Calculated properties

LaRuAsN in No. 129 was studied in r2SCAN meta-GGA, where its La 5d contribution to N(EF) in states per eV per La atom equals 0.33, its La 4f contribution to N(EF) in states per eV per La atom equals 0.072, its Ru 4d contribution to N(EF) in states per eV per Ru atom equals 0.52, its As 4s contribution to N(EF) in states per eV per As atom equals 0.040, its As 4p contribution to N(EF) in states per eV per As atom equals 0.088 and its N 2p contribution to N(EF) in states per eV per N atom equals 0.11. Ti4NbSiSb2 in No. 140 was studied in r2SCAN meta-GGA, where its reflectivity (450 nm) equals 47 %, its reflectivity (550 nm) equals 46 %, its reflectivity (633 nm) equals 51 % and its reflectivity (650 nm) equals 53 %. Sr2Bi2O2Se3 in No. 12 was studied in r2SCAN meta-GGA, where its density-of-states mass of conduction electrons equals 0.80 m_0, its effective density of states in the conduction band at 300 K equals 1.8e+19 cm⁻³, its energy of the next conduction band above the lowest one equals 0.71 eV, its hole eff. mass equals 0.46 m_0, its mh* (DOS) equals 0.61 m_0 and its 300 K effective density of valence-band states NV equals 1.2e+19 cm⁻³. Within r2SCAN meta-GGA, the 119Sn Mössbauer resonance in Ca4Al2Sn5 in No. 10 is found to have an average isomer shift relative to CaSnO3 or SnO2 of 2.15 mm/s.